Cu₆AuGe (copper gold germanide) (space group P-6m2)
functional: r2SCAN meta-GGA
net magnetic moment: 0.00 μB per atom

Mg₃Rh₄As (magnesium rhodium arsenide) (space group I4/mmm)
functional: r2SCAN meta-GGA
net magnetic moment: 0.00 μB per atom